Q: What does r2SCAN meta-GGA give for Ag2CdSe4Si (No. 121) (uniaxial strain ε = -1% along [001]) (remark: without LO-TO splitting)?
A: The top optical phonon is 406 cm-1.